Computed values

Compound, Space group, Method, Magnetic moment [μB/atom]
Ba7Ga6C36, "P-62m, No. 189", r2SCAN+rVV10, 0.0
Sr3CdB8S16, P222, r²SCAN, 0.0